DFT results

Calculations on Pd6InSn [P-6m2] with MACE-MPA-0 (machine-learned potential) yield a c44 of 33.36 GPa, a highest phonon frequency at q = 0 for the cell used in the calculation of 185.7 cm^-1, a Poisson's ratio (Voigt–Reuss–Hill average) of 0.359, a longitudinal wave velocity of the polycrystalline aggregate of 4.203 km s⁻¹, a transverse acoustic velocity vT in polycrystalline form of 1.972 km s⁻¹ and an elastic Debye temperature θD of 259.3 K. With MACE-MPA-0 (machine-learned potential), we obtain for FeIr₃Rh₁₂ [P4/mmm, no. 123] a c44 of 194.6 GPa and a Poisson's ratio (Voigt–Reuss–Hill average) of 0.276. With SevenNet-l3i5+D3(BJ) (machine-learned potential), we obtain for Cs₂AgCoI₆ [P3̄m1, no. 164] a c44 of 0.99 GPa, a highest phonon frequency at q = 0 for the cell used in the calculation of 146.3 cm^-1 and a Poisson's ratio (Voigt–Reuss–Hill average) of 0.381. Calculations on MgLaRu [P6̄2m, no. 189] with MACE-MPA-0 (machine-learned potential) yield a c44 of 34.79 GPa, a Poisson's ratio (Voigt–Reuss–Hill average) of 0.388, a longitudinal wave velocity of the polycrystalline aggregate of 3.843 km s⁻¹, a transverse acoustic velocity vT in polycrystalline form of 1.643 km s⁻¹ and an elastic Debye temperature θD of 196.7 K. Calculations on Zr₃VIn₂C₂ [P3m1, no. 156] with MACE-MPA-0 (machine-learned potential) yield a c44 of 64.25 GPa, a Poisson's ratio (Voigt–Reuss–Hill average) of 0.279, a longitudinal wave velocity of the polycrystalline aggregate of 5.608 km s⁻¹, a transverse acoustic velocity vT in polycrystalline form of 3.107 km s⁻¹ and an elastic Debye temperature θD of 399.4 K. With PET-MAD-S 1.6 (machine-learned potential), we obtain for Ba₂Zn₇Al [P4̄m2, no. 115] a c44 of 30.40 GPa and a Poisson's ratio (Voigt–Reuss–Hill average) of 0.303. Calculations on MgZrNi₂Bi₂ [I4̄2d, no. 122] with PET-OMat-S (machine-learned potential) yield a c44 of 47.71 GPa, a Poisson's ratio (Voigt–Reuss–Hill average) of 0.260, a longitudinal wave velocity of the polycrystalline aggregate of 4.215 km s⁻¹, a transverse acoustic velocity vT in polycrystalline form of 2.402 km s⁻¹ and an elastic Debye temperature θD of 290.8 K. Calculations on SnGe₇C₂ [I4̄m2, no. 119] with r2SCAN yield a c44 of 63.63 GPa, a Poisson's ratio (Voigt–Reuss–Hill average) of 0.251, a HV (empirical estimate) of 7.743 GPa, a longitudinal wave velocity of the polycrystalline aggregate of 5.221 km s⁻¹, a transverse acoustic velocity vT in polycrystalline form of 3.012 km s⁻¹ and an elastic Debye temperature θD of 372.3 K. With SevenNet-0 (machine-learned potential), we obtain for RbMgCrF₆ [P312, no. 149] a c44 of 10.93 GPa, a Poisson's ratio (Voigt–Reuss–Hill average) of 0.304, a longitudinal wave velocity of the polycrystalline aggregate of 4.067 km s⁻¹, a transverse acoustic velocity vT in polycrystalline form of 2.158 km s⁻¹ and an elastic Debye temperature θD of 279.5 K. With PBEsol, we obtain for Mo3Co [Pm-3n] a c44 of 90.13 GPa, a highest phonon frequency at q = 0 for the cell used in the calculation of 313.6 cm^-1, a highest spin moment of any atom of 0.855 μB, a Poisson's ratio (Voigt–Reuss–Hill average) of 0.308, a longitudinal wave velocity of the polycrystalline aggregate of 6.497 km s⁻¹ and a transverse acoustic velocity vT in polycrystalline form of 3.420 km s⁻¹. With r2SCAN+rVV10, we obtain for TlAlSe2 [I4/mcm] a c44 of 16.02 GPa, a Poisson's ratio (Voigt–Reuss–Hill average) of 0.280, a longitudinal wave velocity of the polycrystalline aggregate of 3.097 km s⁻¹, a transverse acoustic velocity vT in polycrystalline form of 1.712 km s⁻¹ and an elastic Debye temperature θD of 191.8 K. With PET-OMat-S (machine-learned potential), we obtain for Cs₅HBr₄ [I4/mmm, no. 139] a c44 of 3.40 GPa, a Poisson's ratio (Voigt–Reuss–Hill average) of 0.281, a longitudinal wave velocity of the polycrystalline aggregate of 2.231 km s⁻¹, a transverse acoustic velocity vT in polycrystalline form of 1.231 km s⁻¹ and an elastic Debye temperature θD of 112.2 K.